Simulation summary

- InPd12Sb3 (P4/mmm), Sn substitutional on Sb (site 1 of 2), 1 in 6: SOGGA density of states N(E) averaged over approximately EF ± 0.4 eV 0.386 states/eV per atom
- O6SbSnY (P-31m): DFT (PBEsol) atomic volume 13.2 Å3/atom
- Ni2YZn3 (P6/mmm), Lu substitutional on Y, 1 in 6: hybrid DFT (HSE06) substitution energy E_sub 0.13 eV
- GeSi2Sn2(100) surface (C2/m), 10.4 Å film, hydrogen-capped: DFT (r2SCAN) electron affinity 3.86 eV
- WAs2 (C2/m), Ga substituting for W, 1 in 12: DFT (PBEsol) substitution energy E_sub 1.47 eV
- perovskite GaO3Y (Pnma), Sc substitutional on Y, 1 in 8: hybrid DFT (HSE06) (remark: doubtful: it includes the strain energy of another functional's geometry) substitution energy E_sub 0.62 eV
- IrYb, film with its surfaces parallel to the (110) planes, about 12 Å thick, with Ag for the outermost Ir: DFT (PBEsol) (remark: doubtful) average nearest-neighbor distance 2.805 Å, vertical distance between the top and bottom atoms 9.464 Å, dNN between a substituted site and the rest of the film 2.850 Å
- Cs4CdFeF8 (Cmmm): DFT (PBEsol) atomic volume 19.9 Å3/atom
- AsTe3Y4 (Cmmm), Ga substitutional on As, 1 in 4: DFT (r2SCAN) density of states N(E) averaged over approximately EF ± 0.4 eV 0.406 states/eV per atom
- Ge2HfRh3 (P63/mmc), Nb substitutional on Hf, 1 in 6: r2SCAN+SOC density of states N(E) averaged over approximately EF ± 0.4 eV 0.330 states/eV per atom
- Al4AsCs4Te7 (P1), middle pair: HSE12s (remark: doubtful: it includes the strain energy of another functional's geometry) pair interaction energy (negative = attractive) 0.098 eV
- Ca3Zn4 (Immm): r2SCAN+D4 (remark: doubtful: it includes the strain energy of another functional's geometry) formation energy from the elements -0.22 eV per atom